Relaxed structures from a DFT study of interstitial H near the interface of pseudomorphic Al0.5Ga0.5N on GaN(0001)

They can include metastable forms and reference structures, such as a clean host or a free molecule. Learned potentials proposed many of the starting structures, and made any amorphous part.

A periodic cell (Al80Ga240HN320, charge -1), relaxed in HSE06:
641
Lattice="12.7344 11.0283 0 -12.7344 11.0283 0 0 0 25.6158" pbc="T T T"
N 0.002 1.839 0.725
N -4.777 4.596 0.678
N -1.59 4.597 0.725
N 1.589 4.592 0.678
N 4.777 4.595 0.723
N -6.37 7.351 0.681
N -3.182 7.354 0.725
N -0.004 7.351 0.675
N 3.185 7.351 0.719
N 6.365 7.351 0.675
N -11.141 10.11 0.727
N -7.962 10.108 0.682
N -4.774 10.11 0.726
N -1.596 10.108 0.675
N 1.592 10.11 0.717
N 4.773 10.108 0.672
N 7.961 10.11 0.72
N 11.14 10.108 0.681
N -9.554 12.864 0.681
N -6.366 12.867 0.725
N -3.188 12.866 0.678
N -0.001 12.869 0.72
N 3.181 12.867 0.672
N 6.37 12.869 0.72
N 9.55 12.866 0.678
N -4.779 15.623 0.68
N -1.592 15.626 0.723
N 1.589 15.624 0.676
N 4.777 15.626 0.72
N -3.183 18.382 0.725
N -0.003 18.379 0.681
N 3.185 18.381 0.726
Ga -3.189 3.674 1.335
Ga 0.004 3.679 1.349
Ga 3.178 3.673 1.334
Ga -4.78 6.431 1.336
Ga -1.586 6.437 1.349
Ga 1.584 6.43 1.33
Ga 4.781 6.436 1.344
Ga -6.372 9.187 1.337
Ga -3.178 9.194 1.35
Ga -0.006 9.188 1.33
Ga 3.188 9.193 1.34
Ga 6.362 9.188 1.33
Ga 9.553 9.194 1.35
Ga -11.138 11.95 1.35
Ga -7.965 11.944 1.336
Ga -4.771 11.95 1.349
Ga -1.599 11.944 1.331
Ga 4.77 11.945 1.327
Ga 7.965 11.95 1.344
Ga 11.137 11.944 1.336
Ga 1.596 11.951 1.34
Ga -6.363 14.707 1.349
Ga -3.19 14.702 1.335
Ga 0.004 14.71 1.344
Ga 3.178 14.703 1.33
Ga 6.371 14.71 1.344
Ga -4.782 17.46 1.336
Ga -1.589 17.465 1.349
Ga 1.586 17.458 1.337
Ga -0.006 20.215 1.337
Ga -9.547 9.192 1.351
Ga 4.78 17.463 1.35
N -3.185 3.676 3.294
N 0.001 3.676 3.303
N 3.181 3.674 3.293
N -4.777 6.434 3.295
N -1.589 6.436 3.303
N 1.585 6.429 3.287
N 4.781 6.432 3.295
N -9.55 9.19 3.305
N -6.369 9.188 3.297
N -3.181 9.192 3.304
N -0.005 9.189 3.285
N 3.185 9.189 3.289
N 6.366 9.189 3.285
N 9.55 9.192 3.304
N -11.141 11.947 3.304
N -7.962 11.945 3.296
N -4.776 11.947 3.303
N -1.599 11.945 3.287
N 4.775 11.949 3.281
N 7.965 11.947 3.295
N 11.141 11.945 3.295
N 1.59 11.951 3.289
N -6.366 14.704 3.302
N -3.188 14.704 3.294
N 0 14.712 3.295
N 3.181 14.706 3.286
N 6.369 14.712 3.295
N -4.78 17.462 3.295
N -1.592 17.465 3.303
N 1.589 17.46 3.296
N 4.776 17.462 3.304
N -0.003 20.217 3.297
Ga -0.002 1.837 3.933
Ga -4.775 4.597 3.936
Ga -1.593 4.596 3.934
Ga 1.591 4.596 3.935
Ga 4.774 4.595 3.932
Ga 3.182 7.346 3.918
Ga -6.367 7.351 3.938
Ga -3.183 7.353 3.935
Ga 0.002 7.357 3.939
Ga 6.365 7.357 3.939
Ga -11.145 10.107 3.934
Ga -7.959 10.109 3.938
Ga -4.775 10.108 3.935
Ga -1.587 10.11 3.939
Ga 1.59 10.109 3.921
Ga 4.776 10.11 3.924
Ga 7.952 10.109 3.936
Ga 11.14 10.109 3.938
Ga -9.551 12.867 3.936
Ga -6.369 12.865 3.933
Ga -3.184 12.867 3.935
Ga -0.007 12.87 3.918
Ga 3.184 12.868 3.925
Ga 6.371 12.87 3.919
Ga 9.551 12.867 3.935
Ga -4.776 15.626 3.937
Ga -1.594 15.624 3.932
Ga 1.594 15.621 3.939
Ga 4.771 15.62 3.936
Ga -3.188 18.381 3.935
Ga 0 18.379 3.938
Ga 3.182 18.377 3.935
N 0 1.836 5.891
N -4.772 4.599 5.891
N -1.59 4.598 5.892
N 1.59 4.591 5.89
N 4.775 4.591 5.889
N -6.368 7.35 5.895
N 3.182 7.332 5.863
N -3.182 7.355 5.892
N 0.003 7.359 5.895
N 6.362 7.359 5.895
N -11.144 10.107 5.893
N -7.959 10.107 5.894
N -4.775 10.107 5.893
N -1.585 10.11 5.895
N 1.592 10.111 5.867
N 4.773 10.111 5.868
N 7.95 10.11 5.893
N 11.139 10.108 5.895
N -9.552 12.864 5.893
N -6.37 12.864 5.891
N -3.19 12.868 5.891
N -0.019 12.877 5.864
N 3.183 12.866 5.869
N 6.383 12.877 5.864
N 9.555 12.868 5.891
N -4.779 15.627 5.894
N -1.598 15.627 5.889
N 1.594 15.618 5.895
N 4.771 15.618 5.893
N -3.189 18.383 5.892
N 0 18.378 5.895
N 3.182 18.377 5.893
Ga -3.182 3.679 6.527
Ga -0.001 3.675 6.527
Ga 3.183 3.676 6.527
Ga -4.772 6.435 6.528
Ga -1.586 6.439 6.53
Ga 1.593 6.433 6.525
Ga 4.772 6.432 6.525
Ga -9.552 9.186 6.528
Ga -6.366 9.188 6.528
Ga -3.176 9.193 6.531
Ga 0.018 9.202 6.549
Ga 3.182 9.176 6.497
Ga 6.348 9.202 6.549
Ga 9.54 9.193 6.53
Ga -11.144 11.945 6.527
Ga -7.96 11.945 6.527
Ga -4.777 11.946 6.527
Ga 11.142 11.947 6.528
Ga -1.593 11.951 6.525
Ga 1.578 11.955 6.498
Ga 4.787 11.955 6.498
Ga 7.958 11.95 6.525
Ga -6.369 14.703 6.527
Ga -3.187 14.707 6.527
Ga -0.004 14.704 6.525
Ga 3.183 14.684 6.55
Ga 6.368 14.704 6.525
Ga -4.783 17.468 6.53
Ga -1.598 17.463 6.528
Ga 1.592 17.454 6.531
Ga 4.773 17.453 6.531
Ga -0.003 20.216 6.528
N 3.183 9.106 8.415
N 1.517 11.991 8.415
N 4.846 11.99 8.415
N -3.178 3.68 8.485
N -0.003 3.669 8.486
N 3.183 3.67 8.484
N -4.77 6.441 8.485
N -1.585 6.44 8.489
N 1.583 6.415 8.481
N 4.781 6.414 8.483
N -9.552 9.186 8.488
N -6.366 9.188 8.485
N -3.175 9.194 8.489
N 0.035 9.212 8.501
N 6.331 9.211 8.501
N 9.54 9.194 8.489
N -11.143 11.943 8.487
N -7.961 11.943 8.485
N -4.783 11.945 8.486
N 11.147 11.945 8.484
N -1.613 11.951 8.481
N 7.977 11.951 8.483
N -6.368 14.697 8.486
N -3.191 14.709 8.485
N -0.015 14.722 8.484
N 3.182 14.666 8.502
N 6.379 14.722 8.484
N -4.785 17.468 8.487
N -1.6 17.469 8.487
N 1.591 17.454 8.487
N 4.773 17.453 8.489
N -0.003 20.216 8.485
Ga -0.001 1.834 9.121
Ga -4.771 4.603 9.118
Ga -1.589 4.601 9.119
Ga 1.589 4.59 9.118
Ga 4.776 4.589 9.12
Ga -6.368 7.347 9.117
Ga 3.181 7.331 9.104
Ga -3.178 7.357 9.121
Ga 0.014 7.375 9.118
Ga 6.352 7.375 9.117
Ga -11.146 10.105 9.12
Ga -7.958 10.106 9.117
Ga -4.772 10.106 9.119
Ga -1.566 10.112 9.118
Ga 7.931 10.111 9.12
Ga 11.136 10.107 9.117
Ga -9.551 12.864 9.117
Ga -6.371 12.862 9.121
Ga -3.191 12.868 9.117
Ga -0.021 12.877 9.104
Ga 6.383 12.877 9.105
Ga 9.558 12.868 9.117
Ga -4.781 15.63 9.117
Ga -1.6 15.63 9.12
Ga 1.603 15.602 9.118
Ga 4.762 15.601 9.12
Ga -3.194 18.385 9.121
Ga 0 18.375 9.117
Ga 3.181 18.372 9.12
Ga 1.697 10.171 9.153
Ga 4.668 10.171 9.15
Ga 3.183 12.746 9.15
H 3.18 11.027 9.805
N -0.003 1.836 11.082
N -4.774 4.597 11.077
N -1.596 4.59 11.081
N 1.593 4.594 11.077
N 4.771 4.592 11.083
N -0.006 7.344 11.079
N 6.374 7.344 11.079
N -6.365 7.357 11.076
N -3.188 7.35 11.083
N 3.18 7.352 11.075
N -11.146 10.108 11.081
N -7.959 10.111 11.076
N -4.783 10.109 11.081
N -1.602 10.109 11.079
N 1.545 10.083 11.14
N 4.82 10.086 11.134
N 7.966 10.106 11.085
N 11.147 10.111 11.075
N -9.55 12.866 11.076
N -6.372 12.864 11.082
N -3.184 12.867 11.077
N -0.003 12.865 11.075
N 3.184 12.918 11.134
N 6.363 12.865 11.075
N 9.553 12.867 11.077
N -4.774 15.621 11.076
N -1.597 15.623 11.083
N 1.588 15.635 11.079
N 4.776 15.633 11.085
N -3.186 18.378 11.083
N -0.001 18.385 11.076
N 3.18 18.381 11.083
Ga -3.189 3.673 11.716
Ga 0.001 3.677 11.706
Ga 3.18 3.675 11.717
Ga -4.779 6.431 11.717
Ga -1.592 6.43 11.706
Ga 1.59 6.437 11.714
Ga 4.774 6.439 11.703
Ga -9.55 9.191 11.706
Ga -6.371 9.19 11.717
Ga -3.187 9.192 11.706
Ga -0.024 9.177 11.734
Ga 3.184 9.204 11.706
Ga 6.384 9.177 11.734
Ga 9.555 9.192 11.706
Ga -11.142 11.948 11.707
Ga -7.963 11.946 11.717
Ga -4.774 11.948 11.706
Ga -1.59 11.944 11.714
Ga 1.603 11.942 11.706
Ga 4.761 11.94 11.716
Ga 7.954 11.947 11.703
Ga 11.138 11.946 11.717
Ga -6.367 14.706 11.707
Ga -3.186 14.701 11.716
Ga 0.004 14.702 11.703
Ga 3.18 14.727 11.734
Ga 6.364 14.702 11.703
Ga -4.778 17.456 11.717
Ga -1.591 17.462 11.707
Ga 1.585 17.463 11.717
Ga 4.779 17.466 11.706
Ga -0.004 20.218 11.717
N -3.215 3.658 13.687
N 0.029 3.693 13.664
N 3.152 3.658 13.687
N -4.808 6.416 13.688
N -1.565 6.447 13.665
N 1.559 6.414 13.688
N 4.806 6.45 13.664
N -9.521 9.21 13.663
N -6.4 9.174 13.687
N -3.159 9.208 13.665
N -0.045 9.165 13.708
N 3.213 9.204 13.673
N 6.35 9.165 13.708
N 9.585 9.207 13.665
N -7.991 11.93 13.687
N -1.624 11.929 13.688
N 4.747 11.932 13.697
N 11.112 11.93 13.687
N -11.113 11.965 13.663
N -4.747 11.965 13.664
N 1.618 11.967 13.673
N 7.99 11.965 13.663
N -6.337 14.721 13.664
N -3.215 14.686 13.687
N 0.03 14.724 13.664
N 3.152 14.703 13.708
N 6.397 14.723 13.664
N -4.804 17.44 13.689
N 1.559 17.449 13.689
N -1.561 17.48 13.664
N 4.806 17.484 13.664
N -0.03 20.203 13.687
Ga 0.001 1.839 14.279
Al -4.779 4.594 14.265
Ga -1.592 4.595 14.279
Al 1.59 4.595 14.265
Ga 4.777 4.598 14.278
Al -0.005 7.348 14.271
Al 6.368 7.348 14.271
Al -6.369 7.353 14.266
Ga -3.183 7.353 14.279
Ga 3.185 7.354 14.278
Ga -11.141 10.111 14.279
Al -7.962 10.109 14.266
Ga -4.775 10.111 14.28
Al -1.598 10.108 14.271
Ga 1.589 10.108 14.273
Al 4.777 10.107 14.261
Ga 7.965 10.111 14.283
Al 11.141 10.109 14.266
Al -9.553 12.866 14.266
Ga -6.366 12.868 14.279
Al -3.185 12.865 14.265
Ga 0.002 12.867 14.278
Al 3.182 12.87 14.261
Ga 6.367 12.867 14.278
Al 9.547 12.865 14.265
Al -4.776 15.621 14.266
Ga -1.589 15.624 14.277
Al 1.588 15.627 14.271
Ga 4.779 15.629 14.283
Ga -3.182 18.382 14.279
Al -0.003 18.382 14.266
Ga 3.185 18.383 14.279
N 0.028 1.854 16.239
N -4.808 4.577 16.164
N -1.564 4.61 16.24
N 1.558 4.575 16.163
N 4.803 4.61 16.239
N -6.4 7.335 16.165
N -0.034 7.329 16.169
N 6.335 7.329 16.169
N -3.156 7.369 16.24
N 3.211 7.366 16.241
N -11.115 10.126 16.239
N -7.993 10.091 16.164
N -4.749 10.126 16.24
N -1.629 10.092 16.169
N 1.618 10.125 16.24
N 4.744 10.09 16.165
N 7.99 10.127 16.244
N 11.111 10.091 16.165
N -9.584 12.847 16.164
N -3.218 12.848 16.164
N 3.15 12.85 16.165
N 9.518 12.848 16.164
N -6.34 12.882 16.239
N 0.025 12.885 16.241
N 6.397 12.884 16.241
N -4.809 15.603 16.164
N -1.565 15.641 16.239
N 1.555 15.608 16.169
N 4.806 15.643 16.244
N -3.156 18.397 16.24
N -0.034 18.364 16.165
N 3.211 18.398 16.24
Ga -3.194 3.671 16.805
Al 0.004 3.679 16.801
Ga 3.173 3.671 16.805
Ga -4.786 6.428 16.805
Al -1.589 6.435 16.802
Ga 1.582 6.427 16.805
Al 4.779 6.435 16.802
Al -9.547 9.194 16.802
Ga -6.378 9.186 16.806
Al -3.181 9.193 16.802
Ga -0.011 9.185 16.802
Al 3.188 9.193 16.796
Ga 6.358 9.185 16.802
Al 9.556 9.193 16.802
Ga -7.969 11.942 16.805
Ga -1.602 11.943 16.806
Ga 4.765 11.942 16.8
Ga 11.132 11.942 16.805
Al -11.138 11.95 16.801
Al -4.771 11.951 16.801
Al 1.596 11.95 16.796
Al 7.964 11.951 16.802
Al -6.363 14.707 16.801
Ga -3.194 14.699 16.805
Al 0.003 14.708 16.802
Ga 3.174 14.7 16.802
Al 6.372 14.708 16.802
Ga -4.784 17.455 16.806
Al -1.588 17.465 16.801
Ga 1.581 17.458 16.807
Al 4.78 17.466 16.802
Ga -0.01 20.214 16.806
N 0.033 3.695 18.696
N -1.56 6.452 18.698
N 4.809 6.451 18.697
N -9.518 9.211 18.697
N -3.152 9.21 18.698
N 3.217 9.209 18.694
N 9.586 9.21 18.698
N -11.109 11.967 18.697
N -4.743 11.967 18.697
N 1.624 11.968 18.695
N 7.993 11.968 18.697
N -6.334 14.724 18.697
N 0.032 14.725 18.698
N 6.401 14.725 18.697
N -1.558 17.482 18.697
N 4.809 17.483 18.698
N -3.216 3.658 18.766
N 3.151 3.657 18.765
N -4.808 6.415 18.766
N 1.559 6.414 18.766
N -6.4 9.173 18.766
N -0.034 9.171 18.765
N 6.336 9.171 18.765
N -7.992 11.929 18.766
N -1.625 11.93 18.767
N 4.743 11.93 18.764
N 11.111 11.929 18.766
N -3.216 14.686 18.766
N 3.151 14.688 18.765
N -4.807 17.442 18.767
N 1.559 17.445 18.767
N -0.032 20.201 18.766
Ga 0.007 1.843 19.334
Al -4.782 4.592 19.333
Ga -1.585 4.599 19.334
Al 1.585 4.591 19.333
Ga 4.783 4.599 19.334
Al -6.374 7.35 19.334
Al -0.007 7.349 19.331
Al 6.361 7.349 19.331
Ga -3.177 7.357 19.334
Ga 3.191 7.357 19.331
Ga -11.135 10.114 19.335
Al -7.966 10.106 19.334
Ga -4.769 10.114 19.334
Al -1.599 10.106 19.331
Ga 1.599 10.114 19.329
Al 4.769 10.106 19.329
Ga 7.967 10.114 19.332
Al 11.137 10.106 19.334
Al -9.557 12.863 19.333
Ga -6.36 12.871 19.334
Al -3.19 12.863 19.333
Ga 0.008 12.871 19.332
Al 3.177 12.864 19.329
Ga 6.374 12.871 19.331
Al 9.545 12.863 19.333
Al -4.782 15.62 19.333
Ga -1.585 15.629 19.334
Al 1.585 15.621 19.332
Ga 4.783 15.629 19.332
Ga -3.176 18.385 19.334
Al -0.007 18.378 19.334
Ga 3.191 18.386 19.334
N -4.81 4.576 21.226
N 1.556 4.574 21.226
N -6.403 7.333 21.226
N -0.036 7.332 21.224
N 6.332 7.331 21.224
N -7.995 10.089 21.227
N -1.629 10.089 21.225
N 4.74 10.089 21.223
N 11.107 10.089 21.226
N -9.587 12.846 21.226
N -3.22 12.847 21.226
N 3.148 12.847 21.223
N 9.516 12.847 21.226
N -4.811 15.603 21.226
N 1.556 15.605 21.225
N -0.036 18.361 21.226
N 0.03 1.855 21.296
N -1.562 4.612 21.295
N 4.805 4.612 21.295
N -3.154 7.37 21.295
N 3.213 7.369 21.294
N -11.113 10.127 21.296
N -4.746 10.127 21.296
N 1.621 10.127 21.292
N 7.989 10.127 21.294
N -6.338 12.884 21.296
N 0.029 12.885 21.294
N 6.397 12.885 21.294
N -1.563 15.642 21.295
N 4.805 15.642 21.294
N -3.154 18.398 21.295
N 3.213 18.399 21.296
Ga -3.194 3.671 21.863
Al 0.004 3.679 21.865
Ga 3.173 3.67 21.863
Ga -4.786 6.428 21.864
Al -1.588 6.436 21.864
Ga 1.581 6.427 21.861
Al 4.78 6.436 21.863
Al -9.546 9.194 21.866
Ga -6.378 9.185 21.864
Al -3.179 9.193 21.864
Ga -0.011 9.185 21.86
Al 3.188 9.194 21.861
Ga 6.357 9.185 21.86
Al 9.556 9.194 21.864
Ga -7.97 11.942 21.864
Ga -1.603 11.942 21.861
Ga 4.765 11.942 21.859
Ga 11.132 11.942 21.864
Al -11.138 11.95 21.866
Al -4.771 11.95 21.865
Al 1.596 11.951 21.861
Al 7.964 11.951 21.863
Al -6.363 14.707 21.865
Ga -3.195 14.699 21.863
Al 0.004 14.708 21.863
Ga 3.173 14.699 21.86
Al 6.372 14.708 21.863
Ga -4.786 17.456 21.862
Al -1.587 17.465 21.865
Ga 1.581 17.456 21.863
Al 4.78 17.465 21.864
Ga -0.011 20.213 21.864
N -3.218 3.657 23.821
N 0.034 3.696 23.759
N 3.149 3.656 23.821
N -4.81 6.415 23.822
N 1.557 6.413 23.819
N -1.558 6.453 23.758
N 4.81 6.453 23.757
N -9.516 9.211 23.761
N -6.402 9.171 23.823
N -3.15 9.211 23.758
N -0.035 9.171 23.817
N 3.218 9.21 23.755
N 6.333 9.171 23.817
N 9.586 9.211 23.759
N -7.994 11.928 23.823
N -1.627 11.928 23.819
N 4.741 11.929 23.817
N 11.109 11.928 23.822
N -11.108 11.967 23.761
N -4.741 11.967 23.76
N 1.626 11.968 23.755
N 7.995 11.968 23.757
N -6.332 14.724 23.759
N -3.219 14.685 23.821
N 0.034 14.726 23.757
N 3.149 14.686 23.818
N 6.402 14.726 23.757
N -4.809 17.442 23.82
N 1.557 17.443 23.821
N -1.557 17.483 23.76
N 4.81 17.483 23.759
N -0.034 20.199 23.823
Ga 0.005 1.841 24.39
Al -4.779 4.594 24.397
Ga -1.587 4.599 24.39
Al 1.587 4.593 24.396
Ga 4.78 4.598 24.388
Al -6.372 7.35 24.399
Ga -3.179 7.356 24.39
Al -0.005 7.35 24.394
Ga 3.188 7.355 24.385
Al 6.363 7.35 24.395
Ga -11.138 10.112 24.391
Al -7.963 10.107 24.399
Ga -4.77 10.112 24.39
Al -1.596 10.107 24.395
Ga 1.596 10.113 24.384
Al 4.772 10.107 24.392
Ga 7.964 10.113 24.386
Al 11.138 10.107 24.399
Al -9.555 12.864 24.399
Ga -6.362 12.869 24.39
Al -3.188 12.865 24.397
Ga 0.004 12.87 24.386
Al 3.179 12.865 24.392
Ga 6.373 12.87 24.386
Al 9.547 12.865 24.397
Al -4.78 15.622 24.398
Ga -1.588 15.627 24.388
Al 1.588 15.622 24.395
Ga 4.78 15.627 24.386
Ga -3.179 18.384 24.39
Al -0.004 18.379 24.399
Ga 3.188 18.384 24.39
